Computed values

| Compound | Symmetry | Functional | Result |
|---|---|---|---|
| InLa2Ge2 | Pbam | r²SCAN | electron occupation of the 5d subshell per lanthanum atom 2.1; mean energy of the filled lanthanum 5d states measured from the Fermi level -2.17 eV; electron occupation of the 4f subshell per lanthanum atom 0.2; mean energy of the filled lanthanum 4f states measured from the Fermi level -1.55 eV; electron occupation of the 5s subshell per indium atom 1.3; mean energy of the filled indium 5s states measured from the Fermi level -5.08 eV |
| Tl3PrNd2Se6 | C2/m | r2SCAN+rVV10 | electron occupation of the 6s subshell per thallium atom 1.9; occupied Tl 6s band center relative to the valence band maximum -4.80 eV; electron occupation of the 6p subshell per thallium atom 0.9; electron occupation of the 5d subshell per praseodymium atom 1.8; electron occupation of the 5d subshell per neodymium atom 1.8; electron occupation of the 4p subshell per selenium atom 4.6 |
| Fe2NaKI8 | C2/m | r2SCAN+U+rVV10 | electron occupation of the 3p subshell per potassium atom 6.0; occupied K 3p band center relative to the valence band maximum -13.09 eV; electron occupation of the 3d subshell per iron atom 6.1; occupied Fe 3d band center relative to the valence band maximum -5.57 eV; electron occupation of the 5p subshell per iodine atom 5.5; occupied I 5p band center relative to the valence band maximum -1.40 eV |
| ScMgRhIr | F-43m | r²SCAN | electron occupation of the 3d subshell per scandium atom 1.9; mean energy of the filled scandium 3d states measured from the Fermi level -2.48 eV; electron occupation of the 4d subshell per rhodium atom 8.6; mean energy of the filled rhodium 4d states measured from the Fermi level -2.20 eV; electron occupation of the 5d subshell per iridium atom 8.4; mean energy of the filled iridium 5d states measured from the Fermi level -2.30 eV |
| Re2NiBa4O12 | R-3m | r2SCAN+U | electron occupation of the 5p subshell per barium atom 5.9; occupied Ba 5p band center relative to the valence band maximum -10.32 eV; electron occupation of the 3d subshell per nickel atom 8.2; occupied Ni 3d band center relative to the valence band maximum -2.56 eV; electron occupation of the 5d subshell per rhenium atom 3.8; occupied Re 5d band center relative to the valence band maximum -4.74 eV |
| AcK2RbCl6 | P2_1/c | r2SCAN+rVV10 | electron occupation of the 4p subshell per rubidium atom 6.0; occupied Rb 4p band center relative to the valence band maximum -8.02 eV; electron occupation of the 3p subshell per potassium atom 6.0; occupied K 3p band center relative to the valence band maximum -11.00 eV; electron occupation of the 6d subshell per actinium atom 1.6; electron occupation of the 5f subshell per actinium atom 0.5 |
| Be12Nb | I4/mmm | r²SCAN | electron occupation of the 4d subshell per niobium atom 4.1; mean energy of the filled niobium 4d states measured from the Fermi level -2.56 eV |
| PbMnO3 | Pm-3m | r2SCAN+U | electron occupation of the 2p subshell per oxygen atom 4.9; mean energy of the filled oxygen 2p states measured from the Fermi level -2.97 eV |
| ThFr2Se3 | C2/m | r2SCAN+rVV10 | electron occupation of the 6d subshell per thorium atom 2.2; electron occupation of the 5f subshell per thorium atom 0.6; occupied Th 5f band center relative to the valence band maximum -0.73 eV; electron occupation of the 4p subshell per selenium atom 4.8; occupied Se 4p band center relative to the valence band maximum -1.14 eV |
| KLaFe(CN)6 (potassium lanthanum ferrocyanide) | P-31c | r²SCAN | electron occupation of the 3p subshell per potassium atom 6.0; occupied K 3p band center relative to the valence band maximum -12.34 eV; electron occupation of the 5d subshell per lanthanum atom 1.1; occupied La 5d band center relative to the valence band maximum -4.39 eV; electron occupation of the 4f subshell per lanthanum atom 0.2; occupied La 4f band center relative to the valence band maximum -3.15 eV |
| La3As2O7Cl | P4_2/mnm | r²SCAN | electron occupation of the 5d subshell per lanthanum atom 1.1; occupied La 5d band center relative to the valence band maximum -3.35 eV; electron occupation of the 4f subshell per lanthanum atom 0.2; occupied La 4f band center relative to the valence band maximum -2.45 eV; electron occupation of the 4s subshell per arsenic atom 1.3; occupied As 4s band center relative to the valence band maximum -7.12 eV |
| NiZrSi | P2_1/m | r²SCAN | electron occupation of the 4d subshell per zirconium atom 3.2; mean energy of the filled zirconium 4d states measured from the Fermi level -2.68 eV; electron occupation of the 3d subshell per nickel atom 8.8; mean energy of the filled nickel 3d states measured from the Fermi level -2.40 eV; electron occupation of the 3p subshell per silicon atom 3.1; mean energy of the filled silicon 3p states measured from the Fermi level -3.52 eV |
| Pd5Mn2As | Pbam | r²SCAN | electron occupation of the 3d subshell per manganese atom 5.4; mean energy of the filled manganese 3d states measured from the Fermi level -3.45 eV; electron occupation of the 4d subshell per palladium atom 9.3; mean energy of the filled palladium 4d states measured from the Fermi level -3.35 eV; electron occupation of the 4s subshell per arsenic atom 1.7; mean energy of the filled arsenic 4s states measured from the Fermi level -12.03 eV |
| ZnBa2AsP | Pmmn | r2SCAN+rVV10 | electron occupation of the 4p subshell per arsenic atom 4.9; occupied As 4p band center relative to the valence band maximum -1.62 eV; electron occupation of the 3p subshell per phosphorus atom 4.8; occupied P 3p band center relative to the valence band maximum -2.30 eV |
| PtMnSc2C | P4/mmm | r²SCAN | electron occupation of the 2p subshell per carbon atom 3.6; mean energy of the filled carbon 2p states measured from the Fermi level -3.16 eV |
| VTlK2Se4 | I-42m | r2SCAN+rVV10 | electron occupation of the 3p subshell per potassium atom 6.0; occupied K 3p band center relative to the valence band maximum -13.28 eV; electron occupation of the 6s subshell per thallium atom 1.8; occupied Tl 6s band center relative to the valence band maximum -4.07 eV; electron occupation of the 6p subshell per thallium atom 1.1; electron occupation of the 3d subshell per vanadium atom 3.7 |